{"formula": "Pd3In8Ga", "sg": "Pm-3m", "xc": "r²SCAN", "single-crystal elastic constant C11 [GPa]": 108, "single-crystal elastic constant C12 [GPa]": 60.0, "single-crystal elastic constant C44 [GPa]": 29.7}
{"formula": "Cs3ClF6", "sg": "Immm", "xc": "r²SCAN", "average net Bader charge per Cs atom [e]": 0.91, "average net Bader charge per Cl atom [e]": 1.16, "average net Bader charge per F atom [e]": -0.65}
{"formula": "tetragonal LaZrSn", "sg": "I4/mmm", "xc": "r²SCAN", "avg. Bader vol. (La) [Å³]": 27.3, "avg. Bader vol. (Zr) [Å³]": 22.1, "avg. Bader vol. (Sn) [Å³]": 38.7}
{"formula": "rhombohedral Na4LiNp3N8", "sg": "R-3m", "xc": "r²SCAN", "closest Np–N contact distance [angstrom]": 2.12, "closest Li–N contact distance [angstrom]": 2.41, "closest Na–N contact distance [angstrom]": 2.47}
{"formula": "tetragonal Sr2NiPd3As4", "sg": "P-4m2", "xc": "r²SCAN", "DOS(EF) [per eV per atom]": 0.53}
{"formula": "orthorhombic Ce3WN6", "sg": "Cmc21", "xc": "r²SCAN", "closest W–N contact distance [angstrom]": 1.84, "closest Ce–N contact distance [angstrom]": 2.22}
{"formula": "Sc2HfS5", "sg": "Cmcm", "xc": "HSE", "theoretical direct gap Eg^dir [eV]": 2.54, "theoretical Eg^SOC [eV]": 2.36, "theoretical direct gap Eg,dir with spin-orbit coupling included [eV]": 2.54}
{"formula": "orthorhombic Ca2Au7", "sg": "Cmcm", "xc": "r²SCAN", "average net Bader charge per Ca atom [e]": 1.47, "average net Bader charge per Au atom [e]": -0.42}